First-principles data

## stannite Cu2CdGeTe4
DFT-r2SCAN results
work of adhesion on sapphire(0001) (r2SCAN): 0.48 J/m2
r2SCAN interface energy with α-Al2O3(0001): 1.72 J/m2
r2SCAN adhesion-to-cohesion ratio on (0001) sapphire: 0.76

## Cu2TeCl (P4mm)
DFT-r2SCAN results
work of adhesion on sapphire(0001) (r2SCAN): 0.22 J/m2